First-principles data

Calculations on a dangling bond on an O atom bonded to two Al, near the interface between amorphous Al₂O₃ and 1L MoS₂ (a-Al₂O₃ side of interface 1, d = 1.7 Å) with HSE06+D3(BJ) (remark: one site in one model; shallow levels aren't counted) yield a stable charge state with the Fermi level at the VBM of monolayer MoS₂ of 0.00 e and a thermodynamically stable charge state q at EF = Ec of monolayer MoS₂ of -1 e.
Calculations on an S vacancy near the interface of amorphous HfO2 on monolayer MoS2 (1.5 Å into the monolayer MoS2 from interface 2, at a site bonded to 3 Mo) with r2SCAN+rVV10 (remark: one site in one model; shallow levels aren't counted; a broken-symmetry spin state) yield a stable charge state with the Fermi level at the VBM of monolayer MoS₂ of 0.00 e and a thermodynamically stable charge state q at EF = Ec of monolayer MoS₂ of -1 e.